CsCl-type MnPd, +2% biaxial strain parallel to (110) by PET-OMat-S (machine-learned potential) (remark: not the ground state) → lowest optical-branch frequency at the BZ center (negative for an imaginary mode) 168.2 1/cm
SbAsP6 in R3 by BLYP+D3(BJ)+SOC → lowest optical-branch frequency at the BZ center (negative for an imaginary mode) 65.90 1/cm
CaMgHf2O6 in Imm2 by DFT-r2SCAN → lowest optical-branch frequency at the BZ center (negative for an imaginary mode) 88.39 1/cm, mean high-frequency relative permittivity 4.038, n∞ (orientational average) 2.010
TiNbVW in F-43m, 1.5 GPa by DFT-HSE06 → lowest optical-branch frequency at the BZ center (negative for an imaginary mode) 147.5 1/cm
inverse perovskite Ca3SnO, -3% uniaxial deformation along [111] by DFT-r2SCAN → lowest optical-branch frequency at the BZ center (negative for an imaginary mode) 111.9 1/cm
ScIr2Ga in Fm-3m by DFT-r2SCAN → lowest optical-branch frequency at the BZ center (negative for an imaginary mode) 156.1 1/cm
RbCl2 in I4/mmm by WC → lowest optical-branch frequency at the BZ center (negative for an imaginary mode) 23.48 1/cm
Ti2Rh in I4/mmm, -2.4% biaxial strain parallel to (001) by SG4 → lowest optical-branch frequency at the BZ center (negative for an imaginary mode) 188.1 1/cm
ZrPd2O6 in P-31m, +1% uniaxial deformation along [1-100] by DFT-PBEsol → lowest optical-branch frequency at the BZ center (negative for an imaginary mode) 191.2 1/cm
AgCuIn2Te4 in I-4 by PBE0 → lowest optical-branch frequency at the BZ center (negative for an imaginary mode) 41.63 1/cm
galena (lead monosulfide), ε = +3% along [110], all other strain components zero by DFT (LDA) → lowest optical-branch frequency at the BZ center (negative for an imaginary mode) 49.96 1/cm
Hg2Cd2SeTe3 in Fmm2 by PET-OMAD-S (machine-learned potential) → lowest optical-branch frequency at the BZ center (negative for an imaginary mode) 19.03 1/cm
TaMn4Ru in F-43m, +2% biaxial strain in the (111) plane by MACE-MPA-0 (machine-learned potential) → lowest optical-branch frequency at the BZ center (negative for an imaginary mode) -33.03 1/cm
GeSnS3Se in Pm by r²SCAN+D3(BJ) → lowest optical-branch frequency at the BZ center (negative for an imaginary mode) 86.49 1/cm
Cd3Hg3S4Se2 in P3m1 by MACE-MPA-0 (machine-learned potential) → lowest optical-branch frequency at the BZ center (negative for an imaginary mode) 17.17 1/cm
HgZn4SeTe4 in Cm by Stillinger-Weber (force field) → lowest optical-branch frequency at the BZ center (negative for an imaginary mode) 41.59 1/cm